{"compound": "barium manganese aluminum fluoride BaMnAlF7", "space_group": "C2/c", "method": "r²SCAN+U", "volume [Å³ per atom]": 12.9}
{"compound": "vanadium nickel silicide V5NiSi2", "space_group": "P-4m2", "method": "r²SCAN", "volume [Å³ per atom]": 12.4}
{"compound": "intermetallic Hf2Ti2Al3", "space_group": "P6/mmm", "method": "r²SCAN", "bulk modulus [GPa]": 123}
{"compound": "aluminum tungsten nitride Al2WN3", "space_group": "I4/mmm", "method": "r²SCAN", "width of the clear window above the lowest plasmon [eV]": 0.00, "chroma C*": 18, "lightness L*": 83, "redness a*": -6, "yellowness b*": 17, "least plasma energy over polarisations [eV]": 0.85}